Simulation summary

GaSiO3 (space group C2/c)
functional: r2SCAN+rVV10, averaged at 300 K
average effective mass of holes: 3.51 m₀

Ni4Au2Si7 (space group C2/m)
functional: r2SCAN+rVV10
volume per atom: 13.7 Å³ per atom

GaSn2Bi (space group I-42d)
functional: r2SCAN+rVV10
degree of elongation of the equilibrium particle shape: 1
Wulff shape flatness: 1.03
average surface energy of the equilibrium crystal shape: 0.59 J m⁻²
energy of formation of a 5 nm nanocrystal: 0.210 eV/atom
sphericity (Wulff construction): 0.93

Zr3C2N (space group Immm), (010) surface
functional: r2SCAN
E_vac − E_F: 3.08 eV

Sc2MnNi3 (space group P63/mmc)
functional: r2SCAN
magnetization M: 0.59 μB per atom

MgZnS2 (space group Pna21)
functional: r2SCAN+rVV10
ρ_calc: 3.05 g/cm^3
signed distance to the hull of all other phases (positive above): 38 meV atom⁻¹
cohesive energy of the solid: 3.71 eV/atom

ScInS3 (space group Cmc21)
functional: optB86b-vdW
sliding energy barrier: 3.62 meV Å⁻²
sliding energy barrier (higher value if there are two interlayer gaps): 3.62 meV Å⁻²

Ca5Ge3 (space group I4/mcm)
functional: r2SCAN+rVV10
degree of elongation of the equilibrium particle shape: 1
Wulff shape flatness: 1.03
percentage of total facet area from the dominant form in the equilibrium morphology: 35 %
average surface energy of the equilibrium crystal shape: 0.912 J m⁻²
energy of formation of a 5 nm nanocrystal: -0.547 eV/atom
sphericity (Wulff construction): 0.95

stannite Ag2ZnSnS4(1 0 2) surface, against: GaAs
functional: HSE06, as a correction to r2SCAN+rVV10
E_vac − E_VBM (HSE06): 6.34 eV
HSE06 electron affinity: 4.98 eV

Ag2HgSnTe2S2(2 0 -1) surface (space group C2)
functional: r2SCAN+rVV10
remark: perhaps lowered by a distortion
surface formation energy: 0.42 J m⁻²

LiSn4Se5 (space group I4/m)
functional: r2SCAN
elastic shear modulus: 23 GPa
tensile modulus: 61 GPa

ZnGaAsS (space group R3m), (11-20) surface, against: ZnS
functional: band alignment (HSE06, as a correction to r2SCAN+rVV10)
ΔE_c vs cubic ZnS (HSE06): -0.14 eV
E_v(cubic ZnS) − E_v at the HSE06 level: -1.25 eV
HSE06 minimum band offset with respect to cubic ZnS: -1.25 eV